Computed values

r2SCAN+SOC run on NbHfAgC in P2/m finished: average DOS within approximately ±0.2 eV of the Fermi level = 0.276 states/eV per atom